formula & system & functional & remark & ν$_{anh}$ (Morse estimate) [cm-1] \\
\hline
4H-SiC(0001) surface with each topmost Si atom terminated by one OH group & band of the O-H stretch of hydrogen-bonded OH bonded to Hf and Si (the higher in wavenumber of 2 such; one mode per cell) at the reacting site after the step O-H* + Hf(NMe2)4 → O-Hf(NMe2)3* + HNMe2, 1.0 nm² cell & r²SCAN+rVV10 & an idealized termination; the product may have lower forms; rough for a hydrogen-bonded group & 3355 \\
hydroxylated α-cristobalite SiO$_{2}$(101) (single silanols, 4.9 OH/nm²) & band of the O-H stretch of weakly hydrogen-bonded OH bonded to Si (one mode per cell) at the reacting site after the step Ga-O-H* + HfCl4 → Ga-O-HfCl3* + HCl (earlier: GaMe3 binds at O-H and loses Me as CH4, then H2O replaces the grafted group's Me with OH, releasing CH4 (twice)), 1.6 nm² cell & r²SCAN+rVV10 & such values missed their lab check in r2SCAN+rVV10; the product may have lower forms; rough for a hydrogen-bonded group & 3549 \\
hydroxylated monoclinic HfO2(-111), with 2.3 terminal OH and 2.3 bridging OH per nm² & band of the O-H stretch of hydrogen-bonded OH bonded to two Hf (2 modes per cell) at the reacting site before the step O-H* + Si2Cl6 → O-Si(SiCl3)Cl2* + HCl (SiCl3 = trichlorosilyl), 1.3 nm² cell & r²SCAN+rVV10 & such values missed their lab check in r2SCAN+rVV10; rough for a hydrogen-bonded group & 2811 \\